| Crystal | Symmetry | System | Functional | Static frequency of the lowest optical mode at Γ at 300 K by SCPH in a learned potential [cm⁻¹] |
|---|---|---|---|---|
| monoclinic BiSn4PTe4 | C2/m | temperature: 300 | PET-OMat, anharmonic (SCPH), static frequency at 300 K, on a structure that the potential relaxed and DFT didn't | 32 |